aqueous oxidation of the Si-Si bond of SiF<sub>3</sub>-SiH<sub>3</sub> (a silicon cluster model) by H<sub>2</sub>O<sub>2</sub> with F⁻, stepwise oxidation mechanism, with 3 additional explicit waters, etchant as a preformed complex at 1 M | PBE0-D3(BJ)/SMD//B3LYP-D4 (remark: this method missed its lab check) | ΔG of the reactant complex vs. separated reactants (25 °C): 25.0 kJ/mol | ΔG of the first intermediate (adduct) vs. separated reactants at 25 °C: -25.2 kJ/mol | ΔG(IM2) relative to isolated reactants (adduct, T = 25 °C): 20.6 kJ/mol | free-energy level of the third transition state relative to the separated reactants, Si-O bond making with Si-Si and O-O scission and H transfer, 25 °C: 27.1 kJ/mol | G(product complex) − G(separated reactants) at 25 °C: -541.8 kJ/mol
the aqueous cleavage of the Si-Si bond of Si(OH)-Si at a corner of a ten-atom cage cut from silicon and capped with H, as on a (111) face (a cluster model of silicon) by acid hydrolysis with H3O⁺, 3 further explicit waters, etchant at 1 mol/L, direct path with no adduct | ωB97M-V/SMD//B3LYP-D4 (remark: this method missed its lab check; probably too high, as the hydronium must stay beside the bond) | ΔG of the reactant complex vs. separated reactants (25 °C): 29.1 kJ/mol | relative free energy of the TS (Si-O formation, Si-Si cleavage and 3 H transfers, separated reactants = 0, 25 °C): 154.4 kJ/mol | G(product complex) − G(separated reactants) at 25 °C: -29.9 kJ/mol
the aqueous cleavage of the Si-O bond of Si(CH3)3-OH (a cluster model of a low-k organosilicate) by water, 3 further explicit waters, in pure water, direct path with no adduct | LC-ωPBE-D3(BJ)/SMD//B3LYP-D4 (remark: this method missed its lab check) | ΔG of the reactant complex vs. separated reactants (25 °C): 16.6 kJ/mol | Gibbs energy of activation Δ‡G at 25 °C referenced to the separated reactants (Si–O bond making and breaking, 4 hydrogen transfers): 156.1 kJ/mol | G(product complex) − G(separated reactants) at 25 °C: 15.0 kJ/mol
the aqueous cleavage of the Ge-O bond of Ge(OH)3-OSiH3 (a cluster model of SiGe's oxide) by H3PO4, 4 further explicit waters, etchant at 1 mol/L, associative path | LC-ωPBE-D3(BJ)/SMD//B3LYP-D4 (remark: this method missed its lab check) | ΔG of the reactant complex vs. separated reactants (25 °C): 25.4 kJ/mol | Gibbs free energy of the first transition state (Ge-O bond formation) relative to the separated reactants at 25 °C: 42.5 kJ/mol | ΔG of the first intermediate (adduct) vs. separated reactants at 25 °C: 25.6 kJ/mol | ΔG‡(TS2, H transfer) measured from the separated reactants at 25 °C: 40.1 kJ/mol | ΔG(IM2) relative to isolated reactants (adduct, T = 25 °C): 46.3 kJ/mol | free energy at 25 °C of the third activated complex (cleavage of the Ge-O bond) with the separated reactants taken as zero: 49.2 kJ/mol
aqueous cleavage of the Si-Si bond of SiH(OH)-SiH2 in the ring SiH(OH)(SiH2)5 (a cluster model of amorphous silicon) by HF, associative pathway, 3 additional explicit waters, etchant concentration 1 mol/L | PBE0-D3(BJ)/SMD//B3LYP-D4 (remark: this method missed its lab check) | ΔG of the reactant complex vs. separated reactants (25 °C): 12.1 kJ/mol | free energy of activation from the separated reactants to the first transition state at 25 °C (Si–F bond formation with 2 hydrogen transfers): 58.1 kJ/mol | ΔG of the first intermediate (adduct) vs. separated reactants at 25 °C: 51.7 kJ/mol | G<sub>rel</sub> of the second TS (Si–Si bond rupture, 25 °C, zero at the isolated reactants): 83.7 kJ/mol | G(INT2) − G(separated reactants) at 25 °C (bond broken, new group on the center): 62.3 kJ/mol | ΔG(TS3, 2 H transfers) vs. separated reactants at 25 °C: 60.6 kJ/mol
HF<sub>2</sub>⁻-induced Ge-H bond rupture in the GeH<sub>2</sub>(SiH<sub>3</sub>)-H cluster of SiGe, with NH<sub>4</sub>⁺, in water, 3 extra explicit H2O, [preassociated etchant] = 1 M, direct route, no adduct | r2SCAN-D4/SMD//B3LYP-D4 (remark: this method missed its lab check) | ΔG of the reactant complex vs. separated reactants (25 °C): 28.2 kJ/mol | activation free energy ΔG‡ for Ge–H scission with Ge–F bond formation and H transfer at 25 °C (referenced to infinitely separated reactants): 119.7 kJ/mol | G(product complex) − G(separated reactants) at 25 °C: 20.5 kJ/mol
OH⁻ attack on the Si-O bond of Si(OH)<sub>3</sub>-OH in water, associative pathway, 4 additional explicit waters, etchant concentration 1 mol/L | DLPNO-CCSD(T)/CBS//B3LYP-D4 plus ωB97M-V/SMD solvation (remark: this method missed its lab check) | ΔG of the reactant complex vs. separated reactants (25 °C): -8.9 kJ/mol | Gibbs free energy of the first transition state (Si-O bond formation) relative to the separated reactants at 25 °C: 42.0 kJ/mol | Gibbs free energy of the intermediate (adduct) relative to the separated reactants at 25 °C: 9.6 kJ/mol | G<sub>rel</sub>(TS2) at 25 °C (Si–O bond rupture, isolated reactants = 0): 40.2 kJ/mol | G(product complex) − G(separated reactants) at 25 °C: -10.1 kJ/mol
wet-etch step in which aqueous HF<sub>2</sub>⁻ breaks the Si-O bond of the SiO<sub>2</sub> cluster model Si(OSiH<sub>3</sub>)(OH)<sub>2</sub>-OSiH<sub>3</sub>, associative pathway, 6 additional explicit waters, etchant concentration 1 mol/L | PBE0-D3(BJ)/SMD//B3LYP-D4 (remark: this method missed its lab check) | ΔG of the reactant complex vs. separated reactants (25 °C): 11.0 kJ/mol | Gibbs free energy of the first transition state (Si-F bond formation) relative to the separated reactants at 25 °C: 45.9 kJ/mol | ΔG of the first intermediate (adduct) vs. separated reactants at 25 °C: 38.9 kJ/mol | ΔG(IM2) relative to isolated reactants (adduct, T = 25 °C): 42.2 kJ/mol | free energy at 25 °C of the third activated complex (cleavage of the Si-O bond) with the separated reactants taken as zero: 43.3 kJ/mol | G(product complex) − G(separated reactants) at 25 °C: 13.9 kJ/mol
hydrolytic cleavage of the silicon–oxygen bond of the SiO<sub>2</sub> model compound SiF<sub>3</sub>-OSiH<sub>3</sub> by H<sub>3</sub>O⁺ in aqueous acid, associative pathway, 2 additional explicit waters, etchant concentration 1 mol/L | ωB97M-V/SMD//B3LYP-D4 (remark: this method missed its lab check; probably too high, as the hydronium must stay beside the bond) | ΔG of the reactant complex vs. separated reactants (25 °C): 29.9 kJ/mol | ΔG of the first intermediate (adduct) vs. separated reactants at 25 °C: 56.1 kJ/mol | G<sub>rel</sub> of the 2nd TS (2 H transfers, T = 25 °C, zero at isolated reactants): 68.2 kJ/mol | ΔG(IM2) relative to isolated reactants (adduct, T = 25 °C): 62.4 kJ/mol | G(product complex) − G(separated reactants) at 25 °C: 49.6 kJ/mol
the aqueous cleavage of the Ge-Ge bond of Ge(GeH3)(OH)F-GeH3 (a cluster model of germanium) by OH⁻, 3 further explicit waters, etchant at 1 mol/L, associative path | PBE0-D3(BJ)/SMD//B3LYP-D4 (remark: this method missed its lab check) | ΔG of the reactant complex vs. separated reactants (25 °C): 0.8 kJ/mol | ΔG‡(TS1) vs. separated reactants (Ge–O formation + H transfer, 25 °C): 24.0 kJ/mol | ΔG of the first intermediate (adduct) vs. separated reactants at 25 °C: -4.6 kJ/mol | G<sub>rel</sub> of the second TS (Ge–Ge bond rupture, 25 °C, zero at the isolated reactants): 53.9 kJ/mol | G(INT2) − G(separated reactants) at 25 °C (bond broken, new group on the center): 48.0 kJ/mol | TS3 free energy referenced to the free reactants (H transfer, 25 °C): 66.0 kJ/mol
W–O bond cleavage in WO<sub>2</sub>(OH)-OWO<sub>2</sub>OH (a cluster model of WO<sub>3</sub>) by H<sub>3</sub>PO<sub>4</sub> in aqueous solution, 1 further explicit water, [etchant] = 1 M, path with the metal binding the incoming group first | PBE0-D3(BJ)/SMD//B3LYP-D4 (remark: this method missed its lab check; includes the metal's uptake of water; the metal may hold too few waters; forms with a further bridge, which can be much lower, were left out) | ΔG of the reactant complex vs. separated reactants (25 °C): -17.4 kJ/mol | Gibbs free energy of the first transition state (W-O bond formation) relative to the separated reactants at 25 °C: -13.2 kJ/mol | ΔG of the first intermediate (bond unbroken, new non-aqua ligand on the metal) vs. separated reactants at 25 °C: -28.1 kJ/mol | Gibbs free energy of TS2 (W–O bond formation) relative to the separated reactants at 25 °C: -8.1 kJ/mol | G<sub>rel</sub> of intermediate 2 after coordination of a new non-water ligand to the metal and before bond cleavage (25 °C, reference: separated reactants): -12.7 kJ/mol | free energy at 25 °C of the third activated complex (cleavage of the W-O bond) with the separated reactants taken as zero: 7.4 kJ/mol
the aqueous cleavage of the Mo-O bond of MoO2(OH)-OMoO2OH (a cluster model of MoO3) by OH⁻, 6 further explicit waters, etchant at 1 mol/L, hydrolysis | LC-ωPBE-D3(BJ)/SMD//B3LYP-D4 (remark: this method missed its lab check; includes the metal's uptake of water; the metal may hold too few waters; forms with a further bridge, which can be much lower, were left out) | ΔG of the reactant complex vs. separated reactants (25 °C): -96.9 kJ/mol | ΔG(separated reactants → TS) at 25 °C for Mo–O rupture: -60.6 kJ/mol | G(product complex) − G(separated reactants) at 25 °C: -79.1 kJ/mol
the aqueous cleavage of the Si-Sb bond of Si(OH)3-SbH2 (a cluster model of antimony-doped silicon) by OH⁻, 3 further explicit waters, etchant at 1 mol/L, associative path | ωB97M-V/SMD//B3LYP-D4 (remark: this method missed its lab check) | ΔG of the reactant complex vs. separated reactants (25 °C): -13.5 kJ/mol | Gibbs free energy of the first transition state (Si-O bond formation) relative to the separated reactants at 25 °C: 37.7 kJ/mol | ΔG of the first intermediate (adduct) vs. separated reactants at 25 °C: -2.3 kJ/mol | G(INT2) − G(separated reactants) at 25 °C (bond broken, new group on the center): -70.4 kJ/mol | TS3 free energy referenced to the free reactants (H transfer, 25 °C): -31.8 kJ/mol | G(product complex) − G(separated reactants) at 25 °C: -91.7 kJ/mol
H<sub>2</sub>O<sub>2</sub>-induced Ge–Si bond oxidation with F⁻ participation in aqueous medium for a cluster mimicking SiGe (GeH<sub>2</sub>(OH)-SiH<sub>3</sub>), stepwise oxidation mechanism, with 3 additional explicit waters, etchant as a preformed complex at 1 M | LC-ωPBE-D3(BJ)/SMD//B3LYP-D4 (remark: this method missed its lab check) | ΔG of the reactant complex vs. separated reactants (25 °C): 11.4 kJ/mol | free energy of activation from the separated reactants to the first transition state at 25 °C (Si–O bond formation with 2 hydrogen transfers): 72.9 kJ/mol | Gibbs energy change on forming the intermediate (bond not yet broken) from the isolated reactants at 25 °C: 69.1 kJ/mol | Gibbs energy of the second transition state relative to the separated reactants (Ge-O forms, Ge-Si breaks and O-O breaks, 25 °C): 104.3 kJ/mol | G(product complex) − G(separated reactants) at 25 °C: -423.6 kJ/mol
the aqueous cleavage of the Si-N bond of SiF3-N(SiH3)2 (a cluster model of silicon nitride) by water, 2 further explicit waters, in pure water, associative path | r2SCAN-D4/SMD//B3LYP-D4 (remark: this method missed its lab check) | ΔG of the reactant complex vs. separated reactants (25 °C): 25.7 kJ/mol | Gibbs free energy of the first transition state (Si-O bond formation) relative to the separated reactants at 25 °C: 29.0 kJ/mol | ΔG of the first intermediate (adduct) vs. separated reactants at 25 °C: 0.7 kJ/mol | Gibbs free energy of TS2 (Si–O bond formation) relative to the separated reactants at 25 °C: 36.7 kJ/mol | ΔG(IM2) relative to isolated reactants (adduct, T = 25 °C): 24.6 kJ/mol | G<sub>rel</sub> of the 3rd TS (Si–O bond scission with H transfer, T = 25 °C, zero at isolated reactants): 36.1 kJ/mol
the aqueous cleavage of the Al-As bond of AlCl2(H2O)-AsH2 (a cluster model of AlAs) by H3PO4, 3 further explicit waters, etchant at 1 mol/L, a path on which the metal first binds the new group | ωB97M-V/SMD//B3LYP-D4 (remark: this method missed its lab check; includes the metal's uptake of water; the metal may hold too few waters) | ΔG of the reactant complex vs. separated reactants (25 °C): -1.1 kJ/mol | G<sub>rel</sub> of the first TS (H transfer) at 25 °C, referenced to the free reactants: 12.5 kJ/mol | relative Gibbs free energy of INT1 vs. separated reactants (bond intact, no new non-water group on the metal, 25 °C): -68.3 kJ/mol | Gibbs free energy of TS2 (Al–O bond formation) relative to the separated reactants at 25 °C: -17.1 kJ/mol | G<sub>rel</sub> of intermediate 2 after coordination of a new non-water ligand to the metal and before bond cleavage (25 °C, reference: separated reactants): -90.7 kJ/mol | free energy at 25 °C of the third activated complex (cleavage of the Al-As bond) with the separated reactants taken as zero: -88.9 kJ/mol
the aqueous cleavage of the Sc-N bond of Sc(OH)F(H2O)-NHSc(OH)2(H2O) (a cluster model of ScN) by HF2⁻, 3 further explicit waters, etchant at 1 mol/L, a path on which the metal first binds the new group | ωB97M-V/C-PCM//B3LYP-D4 (remark: this method missed its lab check; includes the metal's uptake of water; the metal may hold too few waters; forms with a further bridge, which can be much lower, were left out) | ΔG of the reactant complex vs. separated reactants (25 °C): -107.7 kJ/mol | Gibbs free energy of the first transition state (Sc-F bond formation) relative to the separated reactants at 25 °C: -78.4 kJ/mol | ΔG of the first intermediate (bond unbroken, new non-aqua ligand on the metal) vs. separated reactants at 25 °C: -142.5 kJ/mol | Gibbs free energy of TS2 (Sc–F bond formation) relative to the separated reactants at 25 °C: -107.0 kJ/mol | G<sub>rel</sub> of intermediate 2 after coordination of a new non-water ligand to the metal and before bond cleavage (25 °C, reference: separated reactants): -175.6 kJ/mol | G<sub>rel</sub> of the 3rd TS (Sc–N bond scission with H transfer, T = 25 °C, zero at isolated reactants): -113.0 kJ/mol
aqueous oxidation of the Ge-H bond of Ge(GeH3)3-H (a cluster model of germanium) by peracetic acid with HF, one-step oxidation mechanism, with 3 additional explicit waters, etchant as a preformed complex at 1 M | r2SCAN-D4/SMD//B3LYP-D4 (remark: this method missed its lab check) | ΔG of the reactant complex vs. separated reactants (25 °C): 22.9 kJ/mol | Gibbs energy at 25 °C of the activated complex (forming Ge···O and H···O, breaking Ge···H and O···O) minus that of the isolated reactants: 58.6 kJ/mol | G(product complex) − G(separated reactants) at 25 °C: -335.1 kJ/mol
aqueous H<sub>2</sub>O<sub>2</sub> oxidation, with HCl participating, of the Ge–Si bond in a cluster mimicking SiGe (Ge(SiH<sub>3</sub>)<sub>3</sub>-SiH<sub>3</sub>), one-step oxidation mechanism, with 3 additional explicit waters, etchant as a preformed complex at 1 M | ωB97M-V/C-PCM//B3LYP-D4 (remark: this method missed its lab check) | ΔG of the reactant complex vs. separated reactants (25 °C): 38.2 kJ/mol | free-energy barrier relative to infinitely separated reactants, Ge-O forms, Si-O forms, Ge-Si breaks, O-O breaks, H transfer, 25 °C: 139.1 kJ/mol | G(product complex) − G(separated reactants) at 25 °C: -418.0 kJ/mol
aqueous oxidation of the Ge-H bond of Ge(GeH3)3-H (a cluster model of germanium) by H2O2 with F⁻, one-step oxidation mechanism, with 3 additional explicit waters, etchant as a preformed complex at 1 M | LC-ωPBE-D3(BJ)/SMD//B3LYP-D4 (remark: this method missed its lab check) | ΔG of the reactant complex vs. separated reactants (25 °C): 14.5 kJ/mol | Gibbs energy barrier ΔG‡ from separated reactants, new Ge-O and H-O bonds, cleaved Ge-H and O-O bonds and H transfer, 25 °C: 179.1 kJ/mol | G(product complex) − G(separated reactants) at 25 °C: -332.3 kJ/mol
cleavage of the Si-N bond in Si(NHSiH<sub>3</sub>)<sub>2</sub>(NH<sub>2</sub>)-NHSiH<sub>3</sub> (Si3N4 cluster model) by aqueous F⁻ in the presence of NH<sub>4</sub>⁺, explicit solvation by 3 extra waters, 1 molar etchant in preassociated form, associative channel | ωB97M-V/C-PCM//B3LYP-D4 (remark: this method missed its lab check) | ΔG of the reactant complex vs. separated reactants (25 °C): 30.3 kJ/mol | Gibbs free energy of the first transition state (Si-F bond formation) relative to the separated reactants at 25 °C: 55.7 kJ/mol | ΔG of the first intermediate (adduct) vs. separated reactants at 25 °C: -4.8 kJ/mol | ΔG(IM2) relative to isolated reactants (adduct, T = 25 °C): 39.2 kJ/mol | TS3 free energy referenced to the free reactants (H transfer, 25 °C): 52.0 kJ/mol | Gibbs free energy change for forming the third intermediate (adduct) from the isolated reactants at 25 °C: 21.7 kJ/mol
the aqueous oxidation of the Si-Si bond of Si(OH)3-SiH(SiH3)2 (a cluster model of silicon) by HO2⁻, 3 further explicit waters, etchant at 1 mol/L, multistep oxidation | r2SCAN-D4/SMD//B3LYP-D4 (remark: this method missed its lab check) | ΔG of the reactant complex vs. separated reactants (25 °C): -24.6 kJ/mol | Gibbs free energy of the first transition state (Si-O bond formation) relative to the separated reactants at 25 °C: 11.7 kJ/mol | Gibbs free energy of the intermediate (adduct) relative to the separated reactants at 25 °C: -6.6 kJ/mol | G(TS2) − G(separated reactants) for Si–O bond making, Si–Si and O–O bond breaking and H transfer at 25 °C: -18.1 kJ/mol | G(product complex) − G(separated reactants) at 25 °C: -533.3 kJ/mol
acid hydrolysis of the Si-O bond in Si(OH)<sub>3</sub>-OH by aqueous H<sub>3</sub>O⁺, no explicit water beyond the model, etchant concentration 1 mol·L⁻¹, associative mechanism | r2SCAN-D4/SMD//B3LYP-D4 (remark: this method missed its lab check; with so few waters the separated reactants lie too high, so the etchant seems too reactive) | ΔG of the reactant complex vs. separated reactants (25 °C): -6.6 kJ/mol | Gibbs free energy of the first transition state (Si-O bond formation) relative to the separated reactants at 25 °C: 45.2 kJ/mol | Gibbs free energy of the intermediate (adduct) relative to the separated reactants at 25 °C: 25.8 kJ/mol | G<sub>rel</sub>(TS2) at 25 °C (Si–O bond rupture, isolated reactants = 0): 44.7 kJ/mol | G(product complex) − G(separated reactants) at 25 °C: -6.0 kJ/mol
wet-etch step in which aqueous HF<sub>2</sub>⁻ breaks the In-O bond of the In<sub>2</sub>O<sub>3</sub> cluster model InF<sub>2</sub>(H<sub>2</sub>O)-OIn(OH)<sub>2</sub>(H<sub>2</sub>O), plus 3 explicit H2O, etchant conc. 1 M, route beginning with attachment of the incoming group to the metal | PBE0-D3(BJ)/SMD//B3LYP-D4 (remark: this method missed its lab check; includes the metal's uptake of water; the metal may hold too few waters; forms with a further bridge, which can be much lower, were left out) | ΔG of the reactant complex vs. separated reactants (25 °C): -66.9 kJ/mol | Gibbs free energy of the first transition state (In-F bond formation) relative to the separated reactants at 25 °C: -27.5 kJ/mol | free-energy change from the separated reactants to the third intermediate at 25 °C (scissile bond intact, incoming non-water group coordinated to the metal): -42.3 kJ/mol